First-principles data

Formula	Symmetry	Case	measured	Functional	Result
MnCoIrGe	P42/mmc	-	-	r2SCAN meta-GGA	ρ 12.09 g cm⁻³; decomposition energy (negative if stable) 39 meV/atom; cohesive energy Ec 5.05 eV atom⁻¹; electronic density of states at the Fermi level N(EF) 0.22 per eV per atom
Mg2BeAs2	P3m1	-	-	r²SCAN+rVV10	ρ 3.58 g cm⁻³; decomposition energy (negative if stable) 74 meV/atom; cohesive energy Ec 3.27 eV atom⁻¹
TiBH	R-3m	-	-	r2SCAN meta-GGA	ρ 4.23 g cm⁻³; decomposition energy (negative if stable) 13 meV/atom; cohesive energy Ec 5.22 eV atom⁻¹; electronic density of states at the Fermi level N(EF) 0.17 per eV per atom
YZnAl	P63/mmc	-	-	r2SCAN meta-GGA	ρ 4.86 g cm⁻³; decomposition energy (negative if stable) 9 meV/atom; cohesive energy Ec 3.57 eV atom⁻¹; electronic density of states at the Fermi level N(EF) 0.57 per eV per atom
zinc chloride	I41/amd	-	ZnCl2 (phase not stated): density = 2.91 g/cm³, cohesive energy = 188.6 kcal/mol (experimental atomization energy per formula unit)	r2SCAN meta-GGA	ρ 3.41 g cm⁻³; decomposition energy (negative if stable) 92 meV/atom; cohesive energy Ec 2.64 eV atom⁻¹
FeCs4S2I2	Immm	-	-	r2SCAN meta-GGA	ρ 3.88 g cm⁻³; decomposition energy (negative if stable) 36 meV/atom; cohesive energy Ec 3.14 eV atom⁻¹
KLu3Au2O6	R-3m	-	-	DFT (PBE)	ρ 9.16 g cm⁻³; decomposition energy (negative if stable) 78 meV/atom; cohesive energy Ec 5.55 eV atom⁻¹
Na2LiAlB2O6	P-3m1	-	-	r2SCAN meta-GGA	ρ 2.88 g cm⁻³; decomposition energy (negative if stable) 56 meV/atom; cohesive energy Ec 5.62 eV atom⁻¹
Ra2BaPoO6	Fm-3m	-	-	DFT (PBEsol)	ρ 8.08 g cm⁻³
sodium tetrafluoroborate	I-4	-	NaBF4 (orthorhombic, Cmcm): density = 2.47 g/cm³	r2SCAN meta-GGA	ρ 1.40 g cm⁻³; cohesive energy Ec 4.91 eV atom⁻¹
Co2Mn3F10	C2/m	-	-	r²SCAN+U	ρ 4.18 g cm⁻³; decomposition energy (negative if stable) 22 meV/atom
Mn3Ti3O8	P2/c	-	-	r²SCAN+U	ρ 4.45 g cm⁻³; decomposition energy (negative if stable) 17 meV/atom
V2BeO6	C2	-	-	r2SCAN meta-GGA	ρ 3.26 g cm⁻³; decomposition energy (negative if stable) 25 meV/atom; cohesive energy Ec 5.91 eV atom⁻¹
NaAlH4	P-1	-	NaAlH4 (I41/a): density = 1.27 g/cm³ (powder, over 98% pure)	DFT (PBE)	ρ 0.88 g cm⁻³; decomposition energy (negative if stable) 18 meV/atom
D03 Mg3La	-	-	-	r2SCAN meta-GGA	ρ 3.35 g cm⁻³; decomposition energy (negative if stable) -22 meV/atom; cohesive energy Ec 2.42 eV atom⁻¹; electronic density of states at the Fermi level N(EF) 0.50 per eV per atom
CoBa2GeO6	P21	-	-	r²SCAN+U	ρ 4.91 g cm⁻³
Heusler AlNbNi2	-	-	-	DFT (PBE)	ρ 7.32 g cm⁻³; decomposition energy (negative if stable) 3 meV/atom; cohesive energy Ec 5.43 eV atom⁻¹; electronic density of states at the Fermi level N(EF) 0.60 per eV per atom
cesium hexafluorohafnate	P-3m1	-	-	r2SCAN meta-GGA	ρ 5.27 g cm⁻³; decomposition energy (negative if stable) -43 meV/atom; cohesive energy Ec 5.16 eV atom⁻¹
Nd(OH)3·H2O	Pnma	-	-	r²SCAN+rVV10	ρ 3.93 g cm⁻³; decomposition energy (negative if stable) 43 meV/atom
FeWP	Pnma	-	-	r2SCAN meta-GGA	ρ 12.61 g cm⁻³; decomposition energy (negative if stable) 25 meV/atom; cohesive energy Ec 5.62 eV atom⁻¹; electronic density of states at the Fermi level N(EF) 0.59 per eV per atom
CaNi4Si2	I4/mcm	-	-	r2SCAN meta-GGA	ρ 5.89 g cm⁻³; decomposition energy (negative if stable) 27 meV/atom; cohesive energy Ec 4.80 eV atom⁻¹; electronic density of states at the Fermi level N(EF) 0.45 per eV per atom
Pt2CsSe3	R-3m	-	-	r²SCAN+rVV10	ρ 7.55 g cm⁻³; decomposition energy (negative if stable) -33 meV/atom; cohesive energy Ec 4.28 eV atom⁻¹
copper tungstate	P-1	-	density = 7.5 g/cm³ (298 K)	DFT (PBE)	ρ 7.19 g cm⁻³; decomposition energy (negative if stable) 50 meV/atom; cohesive energy Ec 5.66 eV atom⁻¹
Al5MoB2C2	P-6m2	no spin	-	r2SCAN meta-GGA	ρ 3.75 g cm⁻³; cohesive energy Ec 5.16 eV atom⁻¹; electronic density of states at the Fermi level N(EF) 0.22 per eV per atom
RhLaTe	F-43m	-	-	r2SCAN meta-GGA	ρ 8.01 g cm⁻³; decomposition energy (negative if stable) 22 meV/atom; cohesive energy Ec 5.15 eV atom⁻¹
FeB	Cmcm	-	FeB (Pnma): density = 6.75 g/cm³	DFT (PBE)	ρ 6.94 g cm⁻³; cohesive energy Ec 5.96 eV atom⁻¹; electronic density of states at the Fermi level N(EF) 0.78 per eV per atom
Ag2CsAs	I41/amd	-	-	r2SCAN meta-GGA	ρ 5.04 g cm⁻³; cohesive energy Ec 2.54 eV atom⁻¹
RhTi2	I4/mmm	-	RhTi2 (phase not stated): density = 6.76 g/cm³	DFT (PBE)	ρ 7.12 g cm⁻³; decomposition energy (negative if stable) -100 meV/atom; cohesive energy Ec 6.05 eV atom⁻¹; electronic density of states at the Fermi level N(EF) 0.45 per eV per atom
VScC2	P-6m2	-	-	r2SCAN meta-GGA	ρ 4.67 g cm⁻³; decomposition energy (negative if stable) 18 meV/atom; cohesive energy Ec 6.61 eV atom⁻¹; electronic density of states at the Fermi level N(EF) 0.37 per eV per atom
Ni2LaSrO6	R32	-	-	r2SCAN meta-GGA	ρ 6.64 g cm⁻³; decomposition energy (negative if stable) 68 meV/atom; cohesive energy Ec 5.36 eV atom⁻¹; electronic density of states at the Fermi level N(EF) 0.13 per eV per atom
Si3ON3F	Pm	-	-	r2SCAN meta-GGA	ρ 2.43 g cm⁻³; cohesive energy Ec 5.93 eV atom⁻¹
CuAcBa2Se4	Cmc21	-	-	r²SCAN+rVV10	ρ 5.90 g cm⁻³; decomposition energy (negative if stable) 64 meV/atom; cohesive energy Ec 4.86 eV atom⁻¹